Calculated properties

We ran DFT (PBEsol) on Nb substituting for Hf in Hf2C (Fd-3m) (1 in 32) and found that its electronic DOS in a window of about ±0.4 eV centered on the Fermi energy is 0.409 states/eV per atom.

We ran r2SCAN+SOC on a neutral Sn vacancy defect in tetragonal Ru2 Sn1 Zr1 (P4/mmm) (32-atom cell, from the pure elements) (remark: doubtful) and found that its energy of formation is 3.86 eV.

When a (0001)-oriented trigonal Rh2 Sc3 surface (P-3m1) (5.5 Å film) is calculated with HSE06 hybrid DFT (remark: doubtful: it includes the strain energy of another functional's geometry), the surface energy is 0.96 J m-2.

We ran DFT-LDA on a (111)-oriented cubic Ir3 Rh1 surface (Pm-3m) (17.6 Å film) and found that its workfunction is 5.74 eV.